{"formula": "3R-MoS₂", "case": "C_S center, Wyckoff 3a site, 3-fold coordinated by Mo, mean neighbour distance 2.40 Å", "xc": "HSE06", "classical NMP barrier (e⁻ capture, initial charge state 0) [eV]": 0.31}